Simulation summary

| Formula | Symmetry | Case | Functional | Remark | Calculated Eg [eV] | expt. |
|---|---|---|---|---|---|---|
| tetragonal caesium azide | P4/mmm | - | r2SCAN | - | 4.2 | - |
| trigonal ordered W0.5Mo0.5S1.25Se0.75 | P3m1 | -1.5% (0001) biaxial strain | LDA | - | 0.7 | - |
| tetragonal ordered Zr0.5Ti0.5CoBi | P-4m2 | - | BLYP | - | 0.9 | - |
| S6Sn2Ti | - | nanosheet | HSE06 | - | 1.4 | - |
| Mg3SnSe2Te2 | Pmmm | - | r2SCAN | - | 0.0 | - |
| rhombohedral Ag5AsBr2 | R-3m | 1.5 GPa | LDA | - | 0.0 | - |
| orthorhombic CdGeO4Zn | Imma | in the CdZnSiO4 lattice | PBE+D3(BJ) | - | 0.8 | - |
| hexagonal germanium(II) selenide | P63mc | - | HSE06 | - | 1.3 | GeSe (orthorhombic, Pnma): band gap 1.16 eV |
| LaBiAl2O6 | P42/mcm | at 8 GPa | PBE+D3 | - | 3.0 | - |
| orthorhombic AuLiTa2 | Pmmm | - | WC | - | 0.0 | - |
| tetragonal InMgP2Rb | P-4m2 | - | PBEsol | - | 0.9 | - |
| HfZrS2Se2 | P-3m1 | +2% biaxial strain in the (0001) plane | LDA | - | 0.3 | - |
| monoclinic Cu3Ni3Sn2 | Pm | uniaxial strain ∥ [100]: -1% | revPBE+SOC | - | 0.0 | - |
| trigonal ordered ZnS0.25Se0.25Te0.5 | P3m1 | - | HSE06@PBE | - | 1.1 | - |
| NaCl-type silver monochloride | - | - | GFN1-xTB (tight binding) | - | 1.9 | band gap 3.3 eV (face-centred cubic) |
| monoclinic CoIrMn2 | C2/m | 7.5 GPa | AM05 | not the ground state | 0.0 | - |
| cubic O6PbSnSrZr | F-43m | - | HSE06@PBE | - | 4.8 | - |
| rhombohedral AsBiMn2O6 | R3 | - | PBE | - | 0.0 | - |
| trigonal Ga3LiNa2S3Se3 | P31m | P31m atomic arrangement with 67% mixed pairs | HSEsol | - | 1.7 | - |
| tetragonal BiGaO3 | I4/mcm | - | PBE | - | 1.3 | - |
| InBN2 | R3m | - | GW (G0W0@PBE) | - | 1.6 | - |
| monoclinic ordered In0.75Ga0.25N | Pm | under +3% shear between [001] and [010] | WC | - | 0.0 | - |
| W2Mo2S3Se5 | P3m1 | - | HSE06@PBE | - | 1.1 | - |
| trigonal tellurium | - | +0.8% (0001) biaxial strain | rev-vdW-DF2 | doubtful: the gap is so narrow that the bands may be crossed or inverted | 0.1 | unstrained Te (P3121): band gap 0.34 eV (crystalline Te) |